Calculated properties

Ta4N3 (#139), Os diffusing interstitially, rock-salt (B1) derivative with ordered vacancies by RPBE on r2SCAN geometries (remark: not checked against measurements) → barrier to migration parallel to the (001) plane 2.64 eV, Em (3D), upper bound 3.30 eV, solution energy at the highest saddle point, relative to bulk Os 9.36 eV
niobium diboride (NbB2) (#191), Mg diffusing by the vacancy mechanism, substitutional on the Nb site, paired with V_Nb by r2SCAN (remark: not checked against measurements; the ideal crystal is unstable in this method; activation energies built on it missed their lab check) → barrier to migration parallel to the (001) plane 6.23 eV, Em (3D), upper bound 8.55 eV, highest saddle-point energy for solute jumps, relative to the most stable solute–vacancy pair 2.84 eV
wolfram (W) (#223), Zr diffusing by the vacancy mechanism, substitutional on the W site, paired with V_W by optB86b-vdW on r2SCAN geometries (remark: not checked against measurements) → migration energy along [100] 3.57 eV, Em (3D), upper bound 3.79 eV, highest saddle-point energy for solute jumps, relative to the most stable solute–vacancy pair 0.14 eV, Eb(solute–vacancy), with Eb > 0 for attraction 0.69 eV
hafnium(IV) carbide (HfC) (#225), Ag diffusing interstitially by HSE06 on r2SCAN geometries (remark: not checked against measurements; a hybrid on so coarse a k-mesh is unreliable in a metal) → activation energy for migration in three dimensions 2.77 eV
molybdenum mononitride (MoN) (#62), Pd diffusing by the vacancy mechanism, substituting for Mo, with an Mo vacancy partner, cell setting b < c < a by PBEsol on r2SCAN geometries (remark: not checked against measurements; the perfect host can distort, which makes this less sure; a structure wasn't relaxed in its final electronic state; activation energies built on it missed their lab check) → migration energy along [010] 2.95 eV, Em (3D), upper bound 3.05 eV, highest saddle-point energy for solute jumps, relative to the most stable solute–vacancy pair 0.79 eV
tantalum(III) nitride (TaN) (#187), Sb diffusing by the vacancy mechanism, substitutional on the N site, paired with V_N by RPBE on r2SCAN geometries (remark: not checked against measurements; a structure wasn't relaxed in its final electronic state; activation energies built on it missed their lab check) → barrier to migration parallel to the (001) plane 4.25 eV, Em (3D), upper bound 6.26 eV, highest saddle-point energy for solute jumps, relative to the most stable solute–vacancy pair 4.25 eV
titanium diboride (TiB2) (#191), Fe diffusing interstitially by optB86b-vdW on r2SCAN geometries (remark: not checked against measurements) → barrier to migration parallel to the (001) plane 0.19 eV, activation energy for migration in three dimensions 2.05 eV
niobium(IV) carbide (NbC) (#225), Rh diffusing by the vacancy mechanism, substitutional on the Nb site, paired with V_Nb by optB86b-vdW on r2SCAN geometries (remark: not checked against measurements; activation energies built on it missed their lab check) → activation energy for migration in three dimensions 4.45 eV, highest saddle-point energy for solute jumps, relative to the most stable solute–vacancy pair 2.23 eV
niobium disilicide (NbSi2) (#180), Cd diffusing interstitially by RPBE on r2SCAN geometries (remark: not checked against measurements) → migration energy along [001] 1.12 eV, activation energy for migration in three dimensions 1.20 eV, solution energy at the highest saddle point, relative to bulk Cd 6.45 eV
rhombohedral perovskite lanthanum aluminum oxide, Br diffusing interstitially, path: the lowest for long-range travel, charge +1 by PBEsol (remark: an unconfirmed saddle; not checked against measurements) → E_mig 1.33 eV
cobalt disilicide (CoSi2) (#225), Sb diffusing by the vacancy mechanism, substitutional on the Si site, paired with V_Si by RPBE on r2SCAN geometries (remark: not checked against measurements; an upper bound; activation energies built on it missed their lab check) → activation energy for migration in three dimensions 1.58 eV, highest saddle-point energy for solute jumps, relative to the most stable solute–vacancy pair 1.15 eV
AuAl2 (Fm-3m), Cd migration by the vacancy mechanism, on Al's site, paired with a vacancy of Al by PBEsol on r2SCAN geometries (remark: not checked against measurements; activation energies built on it missed their lab check) → activation energy for migration in three dimensions 0.97 eV, highest saddle-point energy for solute jumps, relative to the most stable solute–vacancy pair 0.66 eV
diffusion of the pair of substitutional Mg and a vacancy on Si sites in bulk C11b MoSi2 by PBEsol (remark: not checked against measurements) → E_mig 0.83 eV
diffusion of the pair of substitutional Ru and a vacancy on Si sites along the (112)[1-10] symmetric tilt grain boundary in C11b WSi2 by r2SCAN (remark: not checked against measurements) → migration barrier along [1-10] 2.32 eV, migration barrier along [11-1] 2.43 eV, excess migration barrier over bulk for the easiest direction 1.30 eV, migration barrier in the easiest direction minus the bulk's, plus the segregation energy -1.32 eV
niobium subnitride (Nb2N) (#162), W diffusing interstitially by RPBE on r2SCAN geometries (remark: not checked against measurements; a lower path may be missing) → barrier to migration parallel to the (001) plane 2.10 eV, Em (3D), upper bound 2.25 eV
RuSi (Pm-3m), Pd migration by the interstitial mechanism by PBEsol on r2SCAN geometries (remark: not checked against measurements) → activation energy for migration in three dimensions 0.44 eV, solution energy at the highest saddle point, relative to bulk Pd 7.90 eV, ΔE (true interstitial − most stable form, on a host atom's site) 0.38 eV, interstitial migration energy Em along a path that never takes a substitutional site 0.14 eV